Computed values

(Mg, Ta)-codoped w-GaN with Mg on 25% and Ta on 12.5% of cation sites, stress-free, one quasi-random Ga30Mg12Ta6N48 cell
functional: DFT (r2SCAN)
remark: not checked against measurements
piezoelectrically stiffened longitudinal sound velocity along the c axis: 6.79 km/s

wurtzite AlN with Sc on 25% of the cation sites, with the dopants filling adjacent basal planes in turn, stress-free, Al36Sc12N48 cell
functional: DFT (LDA)
piezoelectrically stiffened longitudinal sound velocity along the c axis: 9.71 km/s

(Zn, Si)-codoped w-Al0.75Sc0.25N with Zn on 2.08% and Si on 2.08% of cation sites, stress-free, one quasi-random Al34Sc12SiZnN48 cell
functional: hybrid DFT (HSE06)
piezoelectrically stiffened longitudinal sound velocity along the c axis: 9.33 km/s

wurtzite-type AlN containing Zr at 6.25% of cation sites and charge-balancing cation vacancies at 2.08% of cation sites, (0001) film at -3% biaxial strain, one quasi-random Al44Zr3N48 cell
functional: DFT (LDA)
remark: not checked against measurements
piezoelectrically stiffened longitudinal sound velocity along the c axis: 10.31 km/s

Al0.67Sc0.33N (wurtzite), Y content 16.7% of cation sites, (0001) film at +3% biaxial strain, one quasi-random Al24Sc16Y8N48 cell
functional: r2SCAN+rVV10
remark: not checked against measurements
piezoelectrically stiffened longitudinal sound velocity along the c axis: 7.66 km/s

wurtzite AlN with O on 6.25% of the anion sites and compensating vacancies on 2.08% of the cation sites, (0001) film at -1% biaxial strain, Al47N45O3 cell
functional: DFT (r2SCAN)
remark: not checked against measurements
piezoelectrically stiffened longitudinal sound velocity along the c axis: 11.20 km/s

wurtzite Al0.67Sc0.33N with La on 8.33% of the cation sites, (0001) film at 0% biaxial strain, one quasi-random Al28Sc16La4N48 cell
functional: DFT (r2SCAN)
remark: not checked against measurements
piezoelectrically stiffened longitudinal sound velocity along the c axis: 8.16 km/s

GaN (wurtzite), Sc content 45.8% of cation sites, stress-free, one quasi-random Ga26Sc22N48 cell
functional: r2SCAN+rVV10
remark: not checked against measurements
piezoelectrically stiffened longitudinal sound velocity along the c axis: 6.78 km/s

(Mg, W)-codoped w-GaN with Mg on 25% and W on 8.33% of cation sites, stress-free, one quasi-random Ga32Mg12W4N48 cell
functional: DFT (r2SCAN)
remark: not checked against measurements
piezoelectrically stiffened longitudinal sound velocity along the c axis: 7.03 km/s

(Ca, Zr)-codoped w-AlN with Ca on 16.7% and Zr on 16.7% of cation sites, stress-free, one quasi-random Al32Ca8Zr8N48 cell
functional: hybrid DFT (HSE06)
piezoelectrically stiffened longitudinal sound velocity along the c axis: 8.04 km/s

wurtzite-type AlN containing Hf at 18.8% of cation sites and charge-balancing cation vacancies at 6.25% of cation sites, stress-free, one quasi-random Al36Hf9N48 cell
functional: DFT-PBEsol
piezoelectrically stiffened longitudinal sound velocity along the c axis: 7.24 km/s

wurtzite AlN with Ca on 16.7% of the cation sites and Zr on 16.7% of the cation sites, (0001) film at -3% biaxial strain, one quasi-random Al32Ca8Zr8N48 cell
functional: DFT (LDA)
remark: not checked against measurements
piezoelectrically stiffened longitudinal sound velocity along the c axis: 8.68 km/s